Task: estimate the DFT (PBEsol) result for the band of the antisymmetric Si-O stretch of O bonded to two Si (one mode per cell) at the reacting site after the step O-H* + SiH3(NiPr2) → O-SiH3* + HNiPr2 on OH-terminated α-cristobalite SiO2(101) with 4.9 single Si-OH groups per nm² (simulation cell of 1.6 nm²) (remark: another conformer than in r2SCAN+rVV10; the product may have lower forms).
Answer: average length of the stretching bonds 1.625 angstrom